{"formula": "reaction Ir(MeCp)(cod)* + O* → Ir(cyclo[C(CH2)CHCHCHCH])(cod)* + OH* on Ir(111) precovered with 5.0 O per nm²", "case": "1.61 nm² cell, cod: 1,5-cyclooctadiene", "xc": "optB88-vdW//rev-vdW-DF2", "remark": "the same calculation in rev-vdW-DF2 missed its lab check on clean surfaces' barriers; the clean surface's cell may differ in width", "energy of the transition state less that on the clean surface, both relative to the gas [eV]": 0.29}
{"formula": "the reaction (CH3)2NNH2* → CH3N(CH2)NH2* + H* on Mo(110) precovered with 2.3 (EtCp) per nm²", "case": "1.75 nm² cell", "xc": "rev-vdW-DF2", "remark": "this method missed its lab check on clean surfaces' barriers; the clean surface's cell may differ in width", "energy of the transition state less that on the clean surface, both relative to the gas [eV]": 1.16}